{"formula": "SnPtS4", "sg": "P2/m", "xc": "PBE", "remark": "doubtful: it includes the strain energy of another functional's geometry", "formation energy per atom [eV per atom]": -0.37}
{"formula": "ordered Sn0.25Ge0.75Te", "sg": "R3m, rhombohedral", "xc": "PBE", "remark": "doubtful: it includes the strain energy of another functional's geometry", "formation energy per atom [eV per atom]": -0.11}
{"formula": "ordered Ga2S1.5Te1.5", "sg": "Cm, monoclinic", "xc": "SevenNet-0 (machine-learned potential)", "remark": "doubtful: it includes the strain energy of another functional's geometry", "formation energy per atom [eV per atom]": -0.22}
{"formula": "LiIn", "sg": "Pm-3m", "xc": "optB86b-vdW", "remark": "doubtful: it includes the strain energy of another functional's geometry", "formation energy per atom [eV per atom]": -0.29}
{"formula": "GeNiPtSi", "sg": "Pmc21, orthorhombic", "xc": "PET-OMat-S (machine-learned potential)", "formation energy per atom [eV per atom]": -0.44}
{"formula": "ordered Hf0.5Ti0.5V2H4", "sg": "I-4, tetragonal", "xc": "LDA", "remark": "doubtful: it includes the strain energy of another functional's geometry", "formation energy per atom [eV per atom]": -0.46}
{"formula": "ordered Ge0.5SiSn0.5C", "sg": "P3m1, trigonal", "xc": "PBE", "formation energy per atom [eV per atom]": 0.40}
{"formula": "ordered Sn0.75Si0.25O2", "sg": "C2/m, monoclinic", "xc": "PBE", "remark": "doubtful: it includes the strain energy of another functional's geometry", "formation energy per atom [eV per atom]": -1.79}
{"formula": "Cu3SeTaTe3", "sg": "R3m, rhombohedral", "xc": "r2SCAN", "remark": "doubtful: it includes the strain energy of another functional's geometry", "formation energy per atom [eV per atom]": -0.40}
{"formula": "CuHfInO4", "sg": "Imma, orthorhombic", "xc": "rSCAN", "remark": "doubtful: it includes the strain energy of another functional's geometry", "formation energy per atom [eV per atom]": -2.27}
{"formula": "Mg2SnS3", "sg": "P-3m1", "xc": "WC", "remark": "doubtful: it includes the strain energy of another functional's geometry", "formation energy per atom [eV per atom]": -1.17}
{"formula": "As3Ca2Rb5", "sg": "I4/mmm, tetragonal", "xc": "AM05", "formation energy per atom [eV per atom]": -0.63}
{"formula": "ordered Sn0.125Ge0.25Si0.625", "sg": "Amm2, orthorhombic", "xc": "PBEsol", "formation energy per atom [eV per atom]": 0.07}
{"formula": "NbS6Se2W3", "sg": "Pm, monoclinic", "xc": "r2SCAN", "remark": "doubtful: it includes the strain energy of another functional's geometry", "formation energy per atom [eV per atom]": -0.77}
{"formula": "Hf3SSe7Ta", "sg": "Cm, monoclinic", "xc": "PBE", "remark": "doubtful: it includes the strain energy of another functional's geometry", "formation energy per atom [eV per atom]": -1.19}
{"formula": "2H-S2V", "xc": "PBE+D3(BJ)", "formation energy per atom [eV per atom]": -0.99}
{"formula": "AsIn3P2", "sg": "Cm, monoclinic", "xc": "PBE+D3(BJ)+SOC", "remark": "doubtful: it includes the strain energy of another functional's geometry", "formation energy per atom [eV per atom]": -0.17}
{"formula": "ordered Al2.5In0.5NP2", "sg": "Pm, monoclinic", "xc": "r2SCAN", "formation energy per atom [eV per atom]": -0.71}
{"formula": "ordered In0.75Ga0.25N", "sg": "Cm, monoclinic", "xc": "PBE", "formation energy per atom [eV per atom]": 0.02}
{"formula": "Co5Fe", "sg": "Cm, monoclinic", "xc": "SevenNet-0 (machine-learned potential)", "formation energy per atom [eV per atom]": 0.00}
{"formula": "Ge3Si3N8", "sg": "R-3m", "xc": "PBEsol", "formation energy per atom [eV per atom]": -0.57}
{"formula": "C5Nb2Si3", "sg": "R3m, rhombohedral", "xc": "PBE", "remark": "doubtful: it includes the strain energy of another functional's geometry", "formation energy per atom [eV per atom]": 0.06}
{"formula": "CoTe2Zn", "sg": "P-3m1, trigonal", "xc": "SevenNet-l3i5 (machine-learned potential)", "formation energy per atom [eV per atom]": -0.15}
{"formula": "MoSn2", "sg": "P6222", "xc": "PET-MAD-S 1.6+D3(BJ) (machine-learned potential)", "formation energy per atom [eV per atom]": 0.16}